## Pd₃Ga₇ (No. 229)
PBEsol, Reuss's bound at 300 K results
Reuss bulk modulus at 300 K by PBEsol: 104.1 GPa

## RbCd(NO2)3 (R3)
GW (G0W0@r2SCAN) results
theoretical band gap: 5.74 eV

## potassium tribromide (KBr₃) (No. 58)
G0W0@r2SCAN (with r2SCAN's spin-orbit coupling added) results
theoretical least direct gap by G0W0 with spin-orbit coupling: 4.79 eV
theoretical excess of the least direct gap over the band gap by G0W0 with spin-orbit coupling: 0.20 eV

## Li₂InPb₂ (No. 139)
DFT (r2SCAN) results
theoretical band gap: 0.00 eV